Computed values

Crystal; Method; Remark; Result
stepped Pt(100) surface with a single Ni adatom at a close-packed step; transition-state theory on PBEsol with r2SCAN+rVV10's prefactor; the same calculation in r2SCAN+rVV10 missed its lab check on barriers; "adatom jump rate per path on the terrace at 25 °C 9.3e-06 s⁻¹; adatom jump rate per path on the terrace at 100 °C 0.033 s⁻¹; adatom jump rate per path on the terrace at 250 °C 360 s⁻¹; adatom jump rate per path on the terrace at 400 °C 63000 s⁻¹"
single cobalt adatom at an A-type step, with its square microfacet, on Re(0001); transition-state theory on RPBE with r2SCAN+rVV10's prefactor; "the same calculation in r2SCAN+rVV10 missed its lab check on barriers; functionals disagree on its spin"; "adatom jump rate per path on the terrace at 25 °C 1.2e+07 s⁻¹; adatom jump rate per path on the terrace at 100 °C 1.5e+08 s⁻¹; adatom jump rate per path on the terrace at 250 °C 2.6e+09 s⁻¹; adatom jump rate per path on the terrace at 400 °C 1.2e+10 s⁻¹"
isolated Al atom adsorbed at the B-type ledge of Rh(111) (triangular microfacet geometry); transition-state theory on RPBE with PBEsol's prefactor; the same calculation in r2SCAN+rVV10 missed its lab check on barriers; "adatom jump rate per path on the terrace at 25 °C 4.5e+09 s⁻¹; adatom jump rate per path on the terrace at 100 °C 1.7e+10 s⁻¹; adatom jump rate per path on the terrace at 250 °C 8.3e+10 s⁻¹; adatom jump rate per path on the terrace at 400 °C 2e+11 s⁻¹"
isolated Ni atom adsorbed at the B-type ledge of Pd(111) (triangular microfacet geometry); transition-state theory on PBEsol; the same calculation in r2SCAN+rVV10 missed its lab check on barriers; "adatom jump rate per path on the terrace at 25 °C 8.9e+09 s⁻¹; adatom jump rate per path on the terrace at 100 °C 2.8e+10 s⁻¹; adatom jump rate per path on the terrace at 250 °C 1e+11 s⁻¹"
a single Fe adatom at an A step (with a square microfacet) of Ir(111); transition-state theory on PBEsol with r2SCAN+rVV10's prefactor; the same calculation in r2SCAN+rVV10 missed its lab check on barriers; "adatom jump rate per path on the terrace at 25 °C 4.7e+07 s⁻¹; adatom jump rate per path on the terrace at 100 °C 4.3e+08 s⁻¹; adatom jump rate per path on the terrace at 250 °C 5.5e+09 s⁻¹; adatom jump rate per path on the terrace at 400 °C 2.2e+10 s⁻¹"